Relaxed structures from a DFT study of these cases:
- dicarbonyl(cyclopentadienyl)cobalt adsorbed on a full inhibitor layer of acetic acid (bound by AcOH + OH* → C2H3O2* + H2O; 3.4 per nm²) on amorphous SiO2 with 4.1 OH per nm²
- the reaction [C2H3O2]* + CoCp(CO)2 → [C2H3O2]Co(C5H5)(CO)* + CO (CoCp(CO)2 = dicarbonyl(cyclopentadienyl)cobalt) at a full inhibitor layer of acetic acid (bound by AcOH + OH* → C2H3O2* + H2O; 3.4 per nm²) on amorphous SiO2 with 4.1 OH per nm²
- the reaction CoCp(CO)2 → Co(C5H5)(CO)* + CO (CoCp(CO)2 = dicarbonyl(cyclopentadienyl)cobalt) at a full inhibitor layer of acetic acid (bound by AcOH + OH* → C2H3O2* + H2O; 3.4 per nm²) on amorphous SiO2 with 4.1 OH per nm²
- the reaction O-H* + CoCp(CO)2 → O-Co(CO)2* + CpH (CoCp(CO)2 = dicarbonyl(cyclopentadienyl)cobalt) at a full inhibitor layer of acetic acid (bound by AcOH + OH* → C2H3O2* + H2O; 3.4 per nm²) on amorphous SiO2 with 4.1 OH per nm²
- dicarbonyl(cyclopentadienyl)cobalt adsorbed on a full inhibitor layer of acetic acid (bound by AcOH + OH* → C2H3O2* + H2O; 3.4 per nm²), less one molecule per cell, on amorphous SiO2 with 4.1 OH per nm²
- the reaction [C2H3O2]* + CoCp(CO)2 → [C2H3O2]Co(C5H5)(CO)* + CO (CoCp(CO)2 = dicarbonyl(cyclopentadienyl)cobalt) at a full inhibitor layer of acetic acid (bound by AcOH + OH* → C2H3O2* + H2O; 3.4 per nm²), less one molecule per cell, on amorphous SiO2 with 4.1 OH per nm²
- the reaction O-H* + CoCp(CO)2 → O-Co(CO)2* + CpH (CoCp(CO)2 = dicarbonyl(cyclopentadienyl)cobalt) at a full inhibitor layer of acetic acid (bound by AcOH + OH* → C2H3O2* + H2O; 3.4 per nm²), less one molecule per cell, on amorphous SiO2 with 4.1 OH per nm²
- the reaction CoCp(CO)2 → Co(C5H5)(CO)* + CO (CoCp(CO)2 = dicarbonyl(cyclopentadienyl)cobalt) at a full inhibitor layer of acetic acid (bound by AcOH + OH* → C2H3O2* + H2O; 3.4 per nm²), less one molecule per cell, on amorphous SiO2 with 4.1 OH per nm²

They can include metastable forms and reference structures, such as a clean host or a free molecule. Learned potentials proposed many of the starting structures, and made any amorphous part.

A slab (C17CoH27O67Si29), relaxed in r2SCAN+rVV10 with the first 34 atoms held:
141
Lattice="12.0481 0 0 -0.1842 12.0409 0 0 0 30" pbc="T T F"
H 6.495 8.504 6
H 1.397 2.37 6.221
H 5.891 4.253 6.189
H 11.44 11.547 6.235
O 0.269 11.591 6.618
O 0.771 2.226 6.933
O 8.161 3.645 7.092
H 10.633 4.226 7.212
Si 6.606 3.958 7.436
Si 6.571 8.685 7.449
Si 0.771 0.764 7.654
O 7.192 10.182 7.744
H 2.94 4.14 7.884
Si 9.444 3.98 8.027
O 5.941 2.668 8.148
O 7.549 7.546 8.092
O 5.076 8.57 8.086
O 2.237 0.405 8.21
O 6.488 5.182 8.481
O 9.145 0.083 8.704
O 11.695 0.874 8.784
O 9.067 5.368 8.81
O 3.884 10.753 8.875
O 9.703 2.679 8.951
Si 7.654 6.183 8.968
Si 7.948 10.878 9.001
Si 3.326 0.06 9.346
Si 10.2 1.178 9.301
Si 4.285 9.267 9.312
O 8.806 9.659 9.647
O 2.968 8.441 9.835
O 6.863 11.426 10.101
O 5.329 9.28 10.562
O 2.308 11.819 10.685
Si 3.003 4.298 9.33
O 2.998 5.892 9.481
O 4.473 1.164 9.659
Si 5.353 2.519 9.655
O 4.374 3.749 9.988
O 1.795 3.578 10.137
O 7.308 6.454 10.521
Si 2.843 7.028 10.59
O 6.543 2.645 10.761
O 10.342 1.104 10.907
Si 9.195 9.472 11.216
O 1.411 6.792 11.317
O 10.683 9.989 11.485
O 11.745 3.286 11.574
O 4.131 7.045 11.593
Si 1.318 3.313 11.666
O 9.004 7.961 11.74
Si 7.106 11.486 11.71
O 9.054 3.179 11.754
Si 10.468 2.372 11.922
Si 4.973 8.41 11.928
Si 7.61 2.464 11.957
Si 7.664 7.076 11.962
Si 1.994 0.29 12.131
O 7.912 0.882 12.067
O 8.188 10.372 12.092
O 1.966 1.921 12.211
O 0.303 11.814 12.29
O 6.409 7.955 12.523
O 1.756 4.572 12.617
O 5.871 11.276 12.738
Si 1.221 6.104 12.789
Si 11.424 10.608 12.778
O 4.011 9.253 12.911
O 7.967 5.919 13.04
O 2.752 11.599 13.219
O 0.239 9.368 13.347
O 10.74 1.825 13.415
O 7.075 2.867 13.441
O 11.753 6.072 13.398
O 1.957 7.219 13.729
O 10.35 11.244 13.845
Si 3.348 10.296 13.967
H 5.642 4.684 14.052
H 5.188 6.367 14.26
Si 10.24 0.692 14.435
Si 1.153 8.494 14.359
Si 5.881 11.392 14.377
Si 8.553 5.69 14.524
O 9.237 4.232 14.593
O 6.13 0.893 14.797
O 8.708 1.058 14.79
Si 7.348 1.936 14.751
C 5.238 5.403 14.767
Si 11.275 6.524 14.892
O 9.692 6.815 14.864
O 2.273 9.513 14.901
O 7.162 10.5 14.908
O 4.513 10.798 14.955
H 4.242 5.099 15.08
O 0.982 0.29 15.212
O 0.073 7.83 15.393
H 9.43 3.896 15.497
O 1.574 4.932 15.528
O 7.424 5.897 15.688
H 9.422 9.593 15.726
O 10.96 0.767 15.926
O 11.482 5.341 16.039
C 6.138 5.522 15.952
C 0.202 0.4 16.124
O 7.2 2.826 16.113
O 5.497 8.301 16.085
C 0.611 4.7 16.219
C 7.563 10.516 16.21
H 8.203 8.513 16.37
C 8.632 9.512 16.474
C 4.736 8.354 16.95
O 7.08 11.269 17.019
O 9.188 3.193 17.076
O 5.808 5.356 17.095
C 8.012 2.924 17.191
H 1.45 3.106 17.341
H 11.694 3.138 17.289
C 0.56 3.729 17.348
H 3.145 5.79 17.343
H 9.023 9.644 17.479
C 0.507 0.121 17.559
H 1.579 0.164 17.727
H 0.995 7.395 17.676
H -0.023 11.147 17.778
H 12.014 0.799 18.216
C 2.963 6.455 18.174
Co 3.602 8.413 18.224
H 0.516 4.292 18.284
C 1.835 7.298 18.346
C 3.637 10.127 18.262
O 3.659 11.279 18.289
H 6.874 1.683 18.452
C 7.291 2.693 18.467
H 6.457 3.394 18.518
H 7.961 2.823 19.311
C 3.854 6.639 19.291
H 4.803 6.142 19.407
C 2.061 8.049 19.534
H 1.411 8.814 19.93
C 3.295 7.615 20.134
H 3.724 8.003 21.043

A slab (C17CoH27O67Si29), relaxed in r2SCAN+rVV10 with the first 34 atoms held:
141
Lattice="12.0481 0 0 -0.1842 12.0409 0 0 0 30" pbc="T T F"
H 6.495 8.504 6
H 1.397 2.37 6.221
H 5.891 4.253 6.189
H 11.44 11.547 6.235
O 0.269 11.591 6.618
O 0.771 2.226 6.933
O 8.161 3.645 7.092
H 10.633 4.226 7.212
Si 6.606 3.958 7.436
Si 6.571 8.685 7.449
Si 0.771 0.764 7.654
O 7.192 10.182 7.744
H 2.94 4.14 7.884
Si 9.444 3.98 8.027
O 5.941 2.668 8.148
O 7.549 7.546 8.092
O 5.076 8.57 8.086
O 2.237 0.405 8.21
O 6.488 5.182 8.481
O 9.145 0.083 8.704
O 11.695 0.874 8.784
O 9.067 5.368 8.81
O 3.884 10.753 8.875
O 9.703 2.679 8.951
Si 7.654 6.183 8.968
Si 7.948 10.878 9.001
Si 3.326 0.06 9.346
Si 10.2 1.178 9.301
Si 4.285 9.267 9.312
O 8.806 9.659 9.647
O 2.968 8.441 9.835
O 6.863 11.426 10.101
O 5.329 9.28 10.562
O 2.308 11.819 10.685
Si 3.01 4.297 9.329
O 3.011 5.892 9.467
O 4.47 1.163 9.66
Si 5.356 2.516 9.658
O 4.379 3.747 9.99
O 1.8 3.581 10.138
O 7.305 6.466 10.514
Si 2.848 7.022 10.58
O 6.543 2.628 10.768
O 10.353 1.115 10.908
Si 9.204 9.483 11.213
O 1.412 6.779 11.296
O 10.686 10.024 11.478
O 11.747 3.296 11.573
O 4.138 7.033 11.582
Si 1.321 3.318 11.667
O 9.023 7.967 11.729
Si 7.11 11.488 11.712
O 9.043 3.183 11.764
Si 10.464 2.386 11.921
Si 7.68 7.087 11.946
Si 4.979 8.397 11.92
Si 7.604 2.452 11.973
Si 2.008 0.288 12.139
O 7.939 0.875 12.067
O 8.174 10.356 12.086
O 1.967 1.921 12.21
O 0.323 11.818 12.384
O 6.415 7.945 12.522
O 1.765 4.576 12.617
O 5.879 11.303 12.75
Si 1.221 6.11 12.775
Si 11.397 10.617 12.804
O 4.005 9.25 12.879
O 8 5.916 13.001
O 2.766 11.611 13.242
O 10.733 1.854 13.42
O 7.043 2.839 13.449
O 11.757 6.058 13.386
O 0.182 9.356 13.37
O 1.943 7.244 13.701
H 5.452 5.306 13.779
O 10.273 11.279 13.798
Si 3.366 10.281 13.955
Si 10.228 0.717 14.432
Si 1.128 8.502 14.368
Si 5.91 11.37 14.394
Si 8.547 5.704 14.5
O 9.166 4.219 14.611
H 4.12 6.119 14.659
O 8.712 1.115 14.837
Si 7.328 1.956 14.793
C 5.08 5.619 14.757
O 6.155 0.858 14.872
Si 11.299 6.493 14.894
O 9.714 6.782 14.865
O 2.275 9.512 14.881
O 7.201 10.465 14.875
O 4.547 10.738 14.943
H 4.962 4.709 15.35
C 6.068 6.512 15.427
O 0.095 7.786 15.411
H 9.48 3.924 15.486
O 1.609 4.965 15.559
O 7.326 5.958 15.555
H 9.471 9.548 15.605
O 11.07 0.825 15.842
O 5.845 7.592 15.896
O 11.483 5.272 16.001
O 7.055 2.907 16.109
O -0.105 10.887 16.076
O 2.518 0.916 16.237
C 0.637 4.673 16.209
C 7.596 10.404 16.179
H 8.303 8.435 16.3
C 8.714 9.443 16.382
C 11.477 11.88 16.57
H 4.009 8.927 16.93
O 7.067 11.066 17.035
C 3.015 0.288 17.07
H 11.822 2.946 17.067
O 9.028 3.235 17.127
C 7.82 3.346 17.121
C 0.569 3.656 17.295
H 1.525 3.15 17.39
H 9.147 9.58 17.369
H 1.505 9.681 17.598
C 3.701 9.346 17.873
C 11.669 0.158 18.031
H 5.975 3.929 18.061
H 0.458 0.831 18.234
C 7.046 4.036 18.196
H 0.295 4.147 18.231
H 7.325 5.091 18.175
C 2.375 9.749 18.235
H 10.749 0.662 18.322
Co 3.593 11.398 18.283
C 5.01 0.521 18.519
H 11.636 11.286 18.6
O 5.854 1.288 18.681
C 4.546 9.675 18.948
H 5.619 9.565 18.964
H 7.344 3.629 19.161
C 2.397 10.266 19.571
C 3.741 10.249 20
H 1.553 10.634 20.132
H 4.114 10.618 20.943

A slab (C17CoH27O67Si29), relaxed in r2SCAN+rVV10 with the first 34 atoms held:
141
Lattice="12.0481 0 0 -0.1842 12.0409 0 0 0 30" pbc="T T F"
H 6.495 8.504 6
H 1.397 2.37 6.221
H 5.891 4.253 6.189
H 11.44 11.547 6.235
O 0.269 11.591 6.618
O 0.771 2.226 6.933
O 8.161 3.645 7.092
H 10.633 4.226 7.212
Si 6.606 3.958 7.436
Si 6.571 8.685 7.449
Si 0.771 0.764 7.654
O 7.192 10.182 7.744
H 2.94 4.14 7.884
Si 9.444 3.98 8.027
O 5.941 2.668 8.148
O 7.549 7.546 8.092
O 5.076 8.57 8.086
O 2.237 0.405 8.21
O 6.488 5.182 8.481
O 9.145 0.083 8.704
O 11.695 0.874 8.784
O 9.067 5.368 8.81
O 3.884 10.753 8.875
O 9.703 2.679 8.951
Si 7.654 6.183 8.968
Si 7.948 10.878 9.001
Si 3.326 0.06 9.346
Si 10.2 1.178 9.301
Si 4.285 9.267 9.312
O 8.806 9.659 9.647
O 2.968 8.441 9.835
O 6.863 11.426 10.101
O 5.329 9.28 10.562
O 2.308 11.819 10.685
Si 3.004 4.298 9.33
O 2.999 5.892 9.48
O 4.473 1.164 9.659
Si 5.353 2.519 9.655
O 4.375 3.749 9.988
O 1.796 3.577 10.136
O 7.309 6.454 10.521
Si 2.843 7.027 10.588
O 6.543 2.644 10.762
O 10.341 1.103 10.907
Si 9.195 9.472 11.216
O 1.411 6.79 11.315
O 10.683 9.99 11.486
O 11.746 3.284 11.573
O 4.132 7.043 11.591
Si 1.319 3.312 11.666
O 9.004 7.961 11.74
Si 7.105 11.486 11.711
O 9.054 3.179 11.755
Si 10.468 2.371 11.922
Si 4.973 8.408 11.928
Si 7.609 2.463 11.958
Si 7.666 7.075 11.962
Si 1.994 0.289 12.131
O 7.913 0.881 12.069
O 8.186 10.371 12.091
O 1.968 1.921 12.213
O 0.302 11.816 12.289
O 6.409 7.953 12.523
O 1.756 4.572 12.617
O 5.869 11.278 12.737
Si 1.22 6.103 12.787
Si 11.424 10.61 12.778
O 4.011 9.251 12.91
O 7.971 5.918 13.038
O 2.751 11.597 13.219
O 0.241 9.371 13.347
O 10.739 1.825 13.416
O 7.073 2.865 13.442
O 11.753 6.07 13.397
O 1.957 7.22 13.725
O 10.349 11.245 13.845
H 5.644 4.737 14.019
Si 3.349 10.294 13.967
H 5.16 6.402 14.292
Si 10.24 0.693 14.436
Si 1.154 8.494 14.358
Si 5.882 11.388 14.377
Si 8.554 5.688 14.524
O 9.236 4.229 14.596
O 6.133 0.888 14.802
O 8.709 1.06 14.797
Si 7.348 1.935 14.752
C 5.232 5.42 14.763
Si 11.277 6.522 14.892
O 9.693 6.811 14.865
O 2.275 9.51 14.902
O 7.168 10.498 14.899
O 4.514 10.793 14.955
H 4.244 5.088 15.072
O 0.98 0.274 15.213
O 0.073 7.83 15.391
H 9.42 3.894 15.504
O 1.579 4.936 15.52
O 7.423 5.897 15.684
H 9.427 9.619 15.704
O 10.962 0.768 15.927
C 6.137 5.521 15.946
O 11.488 5.339 16.038
C 0.201 0.39 16.126
O 7.196 2.825 16.115
O 5.558 8.318 16.121
C 0.619 4.7 16.214
C 7.547 10.494 16.207
H 8.247 8.515 16.38
C 8.651 9.526 16.464
C 4.791 8.384 16.98
O 7.016 11.201 17.027
O 9.179 3.213 17.078
O 5.81 5.34 17.089
C 8.006 2.93 17.192
H 1.458 3.091 17.312
H 11.701 3.141 17.289
C 0.574 3.723 17.338
H 3.162 5.847 17.305
H 9.051 9.677 17.463
C 0.503 0.106 17.56
H 1.575 0.149 17.73
H 1.03 7.467 17.662
H -0.026 11.131 17.773
C 2.983 6.496 18.148
H 12.009 0.781 18.219
Co 3.641 8.447 18.241
H 0.552 4.281 18.278
C 1.865 7.346 18.334
C 3.668 10.161 18.29
O 3.683 11.312 18.327
H 6.912 1.656 18.457
C 7.291 2.681 18.469
H 6.431 3.35 18.516
H 7.955 2.839 19.313
C 3.873 6.649 19.272
H 4.816 6.139 19.38
C 2.095 8.071 19.539
H 1.45 8.833 19.948
C 3.32 7.611 20.134
H 3.751 7.976 21.053

A slab (C17CoH27O67Si29), relaxed in r2SCAN+rVV10 with the first 34 atoms held:
141
Lattice="12.0481 0 0 -0.1842 12.0409 0 0 0 30" pbc="T T F"
H 6.495 8.504 6
H 1.397 2.37 6.221
H 5.891 4.253 6.189
H 11.44 11.547 6.235
O 0.269 11.591 6.618
O 0.771 2.226 6.933
O 8.161 3.645 7.092
H 10.633 4.226 7.212
Si 6.606 3.958 7.436
Si 6.571 8.685 7.449
Si 0.771 0.764 7.654
O 7.192 10.182 7.744
H 2.94 4.14 7.884
Si 9.444 3.98 8.027
O 5.941 2.668 8.148
O 7.549 7.546 8.092
O 5.076 8.57 8.086
O 2.237 0.405 8.21
O 6.488 5.182 8.481
O 9.145 0.083 8.704
O 11.695 0.874 8.784
O 9.067 5.368 8.81
O 3.884 10.753 8.875
O 9.703 2.679 8.951
Si 7.654 6.183 8.968
Si 7.948 10.878 9.001
Si 3.326 0.06 9.346
Si 10.2 1.178 9.301
Si 4.285 9.267 9.312
O 8.806 9.659 9.647
O 2.968 8.441 9.835
O 6.863 11.426 10.101
O 5.329 9.28 10.562
O 2.308 11.819 10.685
Si 3.014 4.31 9.32
O 3.044 5.905 9.433
Si 5.344 2.518 9.648
O 4.468 1.164 9.655
O 4.371 3.747 9.99
O 1.796 3.617 10.131
O 7.364 6.408 10.555
Si 2.844 7.016 10.558
O 6.531 2.635 10.748
O 10.322 1.111 10.915
O 1.384 6.75 11.216
Si 9.202 9.472 11.22
O 11.74 3.29 11.525
O 10.679 10.025 11.515
O 4.116 7.029 11.58
O 9.025 3.211 11.677
Si 1.311 3.337 11.653
Si 7.109 11.481 11.703
O 9.003 7.968 11.756
Si 10.438 2.42 11.879
Si 7.593 2.49 11.944
Si 4.962 8.399 11.912
Si 7.678 7.053 12.011
Si 1.99 0.307 12.129
O 7.854 0.898 12.119
O 8.22 10.403 12.086
O 1.976 1.946 12.195
O 0.287 11.867 12.306
O 6.398 7.951 12.495
O 1.704 4.604 12.616
Si 1.16 6.149 12.716
O 5.862 11.131 12.667
Si 11.342 10.722 12.815
O 3.966 9.226 12.881
O 7.963 6.002 13.213
O 2.739 11.602 13.224
O 11.69 6.124 13.322
O 10.626 2.005 13.428
O 7.102 2.984 13.411
O 0.084 9.506 13.524
O 1.866 7.341 13.582
O 10.248 11.453 13.808
Si 3.338 10.277 13.948
H 4.71 3.203 14.311
Si 5.89 11.317 14.295
H 5.564 5.746 14.418
H 4.343 7.033 14.359
Si 1.085 8.544 14.36
O 6.084 0.851 14.507
Si 10.128 0.879 14.456
Si 7.171 2.007 14.71
Si 8.215 6.222 14.836
O 8.631 1.31 14.923
Si 11.264 6.517 14.851
O 9.721 6.875 14.943
O 2.248 9.526 14.891
O 7.231 10.572 14.883
O 4.537 10.733 14.916
C 5.048 6.505 15.005
O 0.968 0.662 15.114
H 3.708 2.035 15.188
C 4.264 2.972 15.276
O 7.261 7.512 15.281
O 1.698 5.167 15.402
O 0.108 7.768 15.408
H 3.555 3.755 15.543
C 5.96 7.515 15.647
O 8.024 5.022 15.835
H 4.439 6.038 15.777
H 9.673 10.419 15.794
O 10.931 0.906 15.911
O 11.554 5.217 15.861
C 0.198 0.586 16.037
O 6.586 2.754 16.032
C 0.765 4.76 16.051
C 7.619 10.769 16.181
H 8.777 9.012 16.28
C 5.269 2.826 16.382
O 5.572 8.326 16.449
C 8.901 10.074 16.48
H 9.495 3.383 16.685
O 6.983 11.461 16.932
H 0.045 3.027 17.044
H 1.828 3.251 17.114
C 0.859 3.743 17.139
C 0.545 0.125 17.414
H 1.623 0.096 17.537
O 4.973 2.812 17.548
H 9.186 10.25 17.512
H -0.044 11.159 17.546
C 9.485 3.415 17.775
Co 7.78 5.311 17.866
H 10.575 5.426 18.003
C 6.02 5.452 18.043
H 7.425 2.446 18.085
H 10.19 2.652 18.146
H 0.74 4.244 18.102
C 7.922 7.043 18.142
H 0.076 0.758 18.167
C 8.104 3.238 18.348
C 9.749 4.803 18.305
O 4.923 5.607 18.309
O 8.052 8.098 18.558
C 7.938 4.053 19.479
C 8.976 5.028 19.47
H 7.133 3.985 20.197
H 9.114 5.816 20.196

A slab (C12CoH21O67Si29), relaxed in r2SCAN+rVV10 with the first 34 atoms held:
130
Lattice="12.0481 0 0 -0.1842 12.0409 0 0 0 30" pbc="T T F"
H 6.495 8.504 6
H 1.397 2.37 6.221
H 5.891 4.253 6.189
H 11.44 11.547 6.235
O 0.269 11.591 6.618
O 0.771 2.226 6.933
O 8.161 3.645 7.092
H 10.633 4.226 7.212
Si 6.606 3.958 7.436
Si 6.571 8.685 7.449
Si 0.771 0.764 7.654
O 7.192 10.182 7.744
H 2.94 4.14 7.884
Si 9.444 3.98 8.027
O 5.941 2.668 8.148
O 7.549 7.546 8.092
O 5.076 8.57 8.086
O 2.237 0.405 8.21
O 6.488 5.182 8.481
O 9.145 0.083 8.704
O 11.695 0.874 8.784
O 9.067 5.368 8.81
O 3.884 10.753 8.875
O 9.703 2.679 8.951
Si 7.654 6.183 8.968
Si 7.948 10.878 9.001
Si 3.326 0.06 9.346
Si 10.2 1.178 9.301
Si 4.285 9.267 9.312
O 8.806 9.659 9.647
O 2.968 8.441 9.835
O 6.863 11.426 10.101
O 5.329 9.28 10.562
O 2.308 11.819 10.685
Si 3.01 4.297 9.326
O 3.021 5.892 9.459
O 4.472 1.162 9.658
Si 5.351 2.516 9.652
O 4.376 3.745 9.992
O 1.8 3.581 10.132
O 7.319 6.444 10.524
Si 2.848 7.021 10.572
O 6.546 2.631 10.749
O 10.325 1.105 10.912
Si 9.205 9.477 11.216
O 1.402 6.771 11.265
O 10.681 10.017 11.515
O 11.745 3.274 11.55
O 4.133 7.034 11.58
Si 1.318 3.309 11.659
O 9.011 7.964 11.729
Si 7.104 11.473 11.71
O 9.036 3.182 11.76
Si 10.456 2.384 11.912
Si 4.97 8.406 11.924
Si 7.591 2.465 11.962
Si 7.676 7.072 11.964
Si 1.996 0.282 12.139
O 7.876 0.879 12.113
O 8.204 10.382 12.089
O 1.975 1.92 12.209
O 0.299 11.827 12.327
O 6.41 7.954 12.51
O 1.742 4.577 12.607
Si 1.194 6.112 12.744
O 5.868 11.184 12.711
Si 11.38 10.656 12.826
O 3.983 9.232 12.893
O 7.986 5.939 13.064
O 2.748 11.581 13.229
O 11.723 6.074 13.34
O 10.7 1.905 13.434
O 7.033 2.9 13.428
O 0.143 9.411 13.459
O 1.917 7.248 13.667
H 4.812 6.036 13.778
O 10.299 11.351 13.861
Si 3.343 10.263 13.973
Si 5.901 11.3 14.349
Si 1.117 8.487 14.374
Si 10.202 0.794 14.479
O 6.156 0.82 14.686
Si 7.262 1.968 14.739
H 5.781 4.928 14.749
Si 8.33 5.965 14.658
H 4.569 2.78 14.76
C 5.148 5.812 14.794
O 8.698 1.246 14.905
Si 11.269 6.478 14.859
O 9.709 6.815 14.884
O 2.249 9.502 14.902
O 7.208 10.465 14.897
O 4.52 10.762 14.945
O 1.012 0.517 15.228
O 8.439 4.505 15.258
C 5.865 7.011 15.346
H 4.253 5.629 15.387
O 7.222 6.94 15.4
O 0.096 7.743 15.407
O 1.623 4.88 15.54
O 5.309 7.999 15.737
C 4.377 2.646 15.823
H 9.471 9.743 15.823
O 11.482 5.204 15.895
O 10.959 0.833 15.95
H 4.118 1.597 15.98
C 0.212 0.484 16.129
O 6.844 2.791 16.142
H 3.544 3.277 16.126
C 0.622 4.625 16.166
C 7.54 10.557 16.224
H 8.333 8.649 16.579
C 8.689 9.681 16.58
C 5.543 2.993 16.686
Co 8.302 3.91 16.996
O 6.938 11.285 16.971
H 11.677 3.065 17.217
C 0.525 3.679 17.317
H 1.421 3.068 17.385
C 0.495 0.046 17.528
H 9.061 9.945 17.566
H -0.119 11.091 17.663
H 1.383 12.035 17.696
O 5.48 3.455 17.78
C 9.296 5.047 17.76
H 0.009 0.702 18.249
H 0.414 4.262 18.234
O 9.893 5.836 18.341
C 8.153 3.119 18.517
O 8.105 2.589 19.53

A slab (C10H22O65Si29), relaxed in r2SCAN+rVV10 with the first 34 atoms held:
126
Lattice="12.0481 0 0 -0.1842 12.0409 0 0 0 27.5" pbc="T T F"
H 6.495 8.504 6
H 1.397 2.37 6.221
H 5.891 4.253 6.189
H 11.44 11.547 6.235
O 0.269 11.591 6.618
O 0.771 2.226 6.933
O 8.161 3.645 7.092
H 10.633 4.226 7.212
Si 6.606 3.958 7.436
Si 6.571 8.685 7.449
Si 0.771 0.764 7.654
O 7.192 10.182 7.743
H 2.94 4.14 7.884
Si 9.444 3.98 8.027
O 5.941 2.668 8.148
O 7.549 7.546 8.092
O 5.076 8.57 8.086
O 2.237 0.405 8.21
O 6.488 5.182 8.481
O 9.145 0.083 8.704
O 11.695 0.874 8.784
O 9.067 5.368 8.81
O 3.884 10.753 8.875
O 9.703 2.679 8.951
Si 7.654 6.183 8.968
Si 7.948 10.878 9
Si 3.326 0.06 9.347
Si 10.2 1.178 9.301
Si 4.285 9.267 9.312
O 8.806 9.659 9.647
O 2.968 8.441 9.835
O 6.863 11.426 10.101
O 5.329 9.28 10.562
O 2.308 11.819 10.685
Si 3.003 4.295 9.329
O 2.997 5.89 9.475
O 4.473 1.164 9.66
Si 5.353 2.52 9.656
O 4.374 3.749 9.989
O 1.795 3.57 10.133
O 7.306 6.457 10.519
Si 2.842 7.024 10.584
O 6.542 2.645 10.762
O 10.337 1.104 10.908
Si 9.199 9.473 11.215
O 1.41 6.787 11.308
O 10.687 9.99 11.486
O 11.746 3.28 11.573
O 4.134 7.038 11.584
Si 1.319 3.308 11.664
O 9.004 7.963 11.738
Si 7.108 11.484 11.711
O 9.049 3.177 11.765
Si 10.464 2.372 11.924
Si 4.971 8.404 11.922
Si 7.602 2.464 11.965
Si 7.664 7.078 11.959
Si 1.999 0.287 12.134
O 7.906 0.882 12.073
O 8.193 10.375 12.091
O 1.971 1.919 12.215
O 0.307 11.816 12.297
O 6.408 7.957 12.523
O 1.758 4.571 12.608
O 5.878 11.261 12.745
Si 1.22 6.102 12.78
Si 11.423 10.613 12.781
O 4.005 9.243 12.905
O 7.967 5.923 13.036
O 2.758 11.593 13.224
O 10.737 1.83 13.42
O 7.054 2.863 13.445
O 11.753 6.071 13.387
O 0.238 9.376 13.357
O 1.958 7.222 13.713
O 10.343 11.251 13.842
Si 3.351 10.284 13.968
H 5.602 4.856 14.065
Si 10.231 0.698 14.437
H 5.074 6.502 14.365
Si 1.152 8.488 14.357
Si 5.888 11.376 14.384
Si 8.541 5.719 14.53
O 9.184 4.245 14.62
O 6.128 0.876 14.806
O 8.7 1.07 14.793
Si 7.333 1.939 14.759
C 5.192 5.519 14.828
Si 11.281 6.519 14.887
O 9.701 6.824 14.853
O 2.278 9.501 14.906
O 7.16 10.478 14.933
O 4.528 10.756 14.958
O 0.976 0.28 15.222
H 4.222 5.162 15.167
O 0.083 7.818 15.392
H 9.392 3.913 15.521
O 1.567 4.916 15.486
O 7.414 6.002 15.676
H 9.448 9.605 15.722
O 10.951 0.757 15.929
O 11.477 5.32 16.016
C 6.126 5.642 15.987
C 0.188 0.375 16.129
O 7.163 2.828 16.123
C 0.609 4.675 16.178
C 7.603 10.541 16.223
H 8.249 8.533 16.408
C 8.672 9.537 16.486
O 7.155 11.328 17.017
O 9.155 3.2 17.079
O 5.831 5.502 17.14
C 7.973 2.962 17.199
H 11.719 3.046 17.16
H 1.469 3.088 17.293
C 0.554 3.674 17.281
H 9.084 9.687 17.48
C 0.476 0.062 17.56
H 1.549 0.025 17.724
H -0.135 11.121 17.781
H -0.007 0.779 18.222
H 0.435 4.2 18.231
H 6.817 1.809 18.524
C 7.243 2.814 18.482
H 6.419 3.529 18.493
H 7.913 2.984 19.319
